- HI adsorbed on Ru(0001) precovered with 6.9 CH3 per nm², 1.02 nm² cell: rev-vdW-DF2 (remark: this method missed its lab check on clean surfaces) adsorption energy ΔE_ads (exothermic negative) -0.23 eV
- HCHO coadsorbed with EtCp on Mo(110) (EtCp preadsorbed at 2.3 nm⁻²), 1.75 nm² cell: optB88-vdW//rev-vdW-DF2 (remark: the same calculation in rev-vdW-DF2 missed its lab check on clean surfaces) adsorption energy ΔE_ads (exothermic negative) -2.31 eV
- CH3OH adsorbed on Rh(111) precovered with 1.9 (MeCp) per nm², 1.57 nm² cell: optB88-vdW//rev-vdW-DF2 (remark: the same calculation in rev-vdW-DF2 missed its lab check on clean surfaces) adsorption energy ΔE_ads (exothermic negative) -0.59 eV